Computed values

When NiAgCu3 [Cm] is calculated with vdW-DF3-opt1, the electronic DOS in a window of about ±0.2 eV centered on the Fermi energy is 0.440 states/eV per atom.

When titanium [P6/mmm] (ε = +1% along [0001], all other strain components zero) is calculated with rMS-RPBEl, the Fermi velocity averaged over the Fermi surface is 2.141 10⁵ m/s, the strain energy E_s is 0.979 meV/atom and the uniaxial tensile stress (negative in compression) is 2.642 GPa.

When Ca4AuCu3 [Pmm2] is calculated with PET-OMat-S (machine-learned potential) (remark: without LO-TO splitting), the top zone-centre optical mode is 192 cm^-1.

We ran r²SCAN+SOC on inverse Heusler Fe2CoGe (biaxially strained by -2% in the (110) plane) and found that its electronic DOS in a window of about ±0.2 eV centered on the Fermi energy is 0.556 states/eV per atom, its max. atomic spin moment m_s is 2.770 Bohr magnetons and its maximum magnitude of the site-projected orbital moment is 0.037 Bohr magnetons.